DFT results

We ran DFT-PBEsol on Hf₃ZrS₈ (Cmmm, #65) and found that its density is 6.340 g/cm³, its mean distance to the nearest neighbour is 2.609 Å, its lattice constant a is 8.087 Å, its lattice constant b is 12.41 Å, its lattice constant c is 4.611 Å and its mean distance from the S site to its 4 nearest neighbours is 2.668 Å.
We ran DFT-PBEsol on Cd2Ta2O7 (Fd-3m) and found that its density is 8.266 g/cm³, its mean distance to the nearest neighbour is 2.046 Å, its lattice constant a is 10.39 Å and its mean distance from the Ta site to its 6 nearest neighbours is 1.969 Å. In experiments on Cd2Ta2O7 (Fd-3m), a = 10.376 Å (cubic, romeite type).